First-principles data

AM05 run on Ag3KSe4Zr [P-43m] finished: conduction-band effective mass = 0.27 mₑ
DFT (PBEsol) run on Cl6Cs2MgPb [Fm-3m] finished: conduction-band effective mass = 0.45 mₑ